Fe2O3, film with its surfaces parallel to the (100) planes, thickness ~10 Å, Co replacing the outermost Fe atoms | PBEsol | mean distance to the closest neighbouring atom: 1.848 Å | thickness d from the bottommost to the topmost atom: 8.975 Å | distance from a substituent to the closest unsubstituted atom of the slab: 1.819 Å